Computed values

We ran r2SCAN-L on zirconium triselenide (P2_1/m) (+1% isotropic strain within the (001) plane) and found that its optical transition energy (median) is 4.048 eV.

We ran PBEsol on beta-SrGeP2O8 (-2.4% isotropic strain within the (001) plane) and found that its optical transition energy (median) is 11.73 eV, its E(ε) − E(0) is 11.10 meV per atom and its mean in-plane stress (negative in compression) is -5.849 GPa.

We ran HSE06+BSE on Ga1 Na1 Te2 (P-4m2) (-0.5% isotropic strain within the (001) plane) and found that its optical transition energy (median) is 4.075 eV.

We ran r²SCAN on O6 Sn1 Y2 Zn1 (C2/m) and found that its optical transition energy (median) is 8.955 eV.

We ran HSE06 on lithium aluminum diselenide (Aem2) and found that its optical transition energy (median) is 7.227 eV and its E − E(I-42d ordering) is 52.58 meV per atom.

We ran TASK on BaAl2ZrO6 (R-3) and found that its optical transition energy (median) is 12.13 eV.

When Hf2 Pt1 S6 (R-3) (at 2 GPa) is calculated with r2SCAN+D3(BJ), the optical transition energy (median) is 3.772 eV.

When Ruddlesden-Popper Ba2ZrO4 (uniaxial strain ε = +3% along [001]) is calculated with OFR2, the optical transition energy (median) is 8.030 eV, the E(ε) − E(0) is 6.963 meV per atom and the axial stress under uniaxial loading (tensile positive) is 4.465 GPa.

We ran PBEsol on Cl6 Mg2 Pb1 (P-31m) (+2.25% shear deformation between [1-100] and [11-20]) and found that its optical transition energy (median) is 8.490 eV, its E(ε) − E(0) is 0.633 meV per atom and its shear stress σ_s is 0.364 GPa.

We ran r²SCAN on Al1 B2 Lu1 O6 (R-3) (+0.8% isotropic strain within the (0001) plane) and found that its optical transition energy (median) is 12.27 eV, its E(ε) − E(0) is 1.385 meV per atom and its mean in-plane stress (negative in compression) is 3.440 GPa.

When ZnBi2O6 (Pnnm) (on the lattice of NiBi2O6) is calculated with HSE06+BSE, the optical transition energy (median) is 2.399 eV.

We ran r²SCAN on N3 P1 Sn2 (P2_1) and found that its optical transition energy (median) is 2.956 eV.

When PbBPO5 (P3121) is calculated with r²SCAN, the optical transition energy (median) is 10.34 eV.

We ran r²SCAN on SrAg2SnS3Se (P1) and found that its optical transition energy (median) is 5.307 eV.

When As4 Ge1 S8 (F-43m) (at 3 GPa) is calculated with PBEsol, the optical transition energy (median) is 3.498 eV.

When ordered Ga0.5Al0.5P0.625As0.375 (Pmm2) (at 2 GPa) is calculated with r²SCAN, the optical transition energy (median) is 4.933 eV.

We ran r²SCAN on FrRbK2Cl4 (P2/m) and found that its optical transition energy (median) is 11.09 eV.

When bismuth selenide bromide (P2_1/m) is calculated with r2SCAN+D3(BJ), the optical transition energy (median) is 4.308 eV.

When 8H-carborundum (P6_3mc) (+3.6% shear deformation between [11-20] and [1-100]) is calculated with PBEsol, the optical transition energy (median) is 7.163 eV, the E(ε) − E(0) is 7.878 meV per atom and the shear stress σ_s is 6.732 GPa.

We ran HSE06+BSE on Ba1 F6 S1 (C2) and found that its optical transition energy (median) is 9.796 eV.

We ran r²SCAN on Ga2 S2 Se1 Te1 Zn1 (P1) (uniaxial strain ε = +1.6% along [001]) and found that its optical transition energy (median) is 5.520 eV, its E(ε) − E(0) is 1.441 meV per atom and its axial stress under uniaxial loading (tensile positive) is 1.264 GPa.

We ran r2SCANh on strontium chromate(VI) (Pnma) and found that its optical transition energy (median) is 7.165 eV.

We ran HSE06+BSE on Ca1 F6 S1 (C2/m) and found that its optical transition energy (median) is 8.487 eV.

We ran r2SCANh on calcium chromate(VI) (Imma) and found that its optical transition energy (median) is 7.091 eV.

We ran SG4 on inverse perovskite Sr3GeO (Pnma) and found that its optical transition energy (median) is 1.842 eV.

When Br3 I1 K2 Mg1 (Immm) (at 1.5 GPa) is calculated with PBEsol, the optical transition energy (median) is 7.763 eV.

When Mg2SiO4 (P-3m1) (-2.25% uniaxial strain along [1-100], other dimensions held) is calculated with r²SCAN, the optical transition energy (median) is 13.41 eV, the E(ε) − E(0) is 3.582 meV per atom and the axial stress under uniaxial loading (tensile positive) is -4.850 GPa.

We ran r²SCAN on Al5P2As3 (I-4m2) (at 1 GPa) and found that its optical transition energy (median) is 5.098 eV.

When Ba1 Bi1 F1 Se2 (P4/nmm) is calculated with HSE06+BSE, the optical transition energy (median) is 1.800 eV.

When ordered Mo0.75W0.25S3 (Cm) is calculated with rev-vdW-DF2, the optical transition energy (median) is 2.638 eV and the harmonic average of the effective mass of holes over crystal directions is 0.730 m0.

When ordered Sn0.75Ge0.25Te (P2/c) is calculated with r²SCAN, the optical transition energy (median) is 1.544 eV.

When Lu1 O6 Sb1 Zn2 (C2/m) is calculated with r²SCAN, the optical transition energy (median) is 9.344 eV.